DFT results

| Compound | Space group | Functional | Remark | Mean Fermi velocity ⟨v_F⟩ [10⁵ m/s] |
|---|---|---|---|---|
| Heusler YAu2In | Fm-3m | HISS | doubtful | 10.07 |